First-principles data

vdW-DF-C09 gives 1T-NbSe2 (space group P-3m1) a calculated bandgap energy of 0.00 eV. In experiments on NbSe2 (2H, P63/mmc), the band gap is 0 eV (a metal, no gap).